Simulation summary

| Compound | Space group | Theory | Remark | Near-Fermi-level density of states (DOS, window half-width ≈ 0.2 eV) [states/eV per atom] |
|---|---|---|---|---|
| Ca2Au5Al2 | P4/mmm | PBEsol+D3(BJ) | doubtful | 0.434 |
| tetragonal diniobium nitride | P4_2/mnm, No. 136 | rSCAN | - | 0.702 |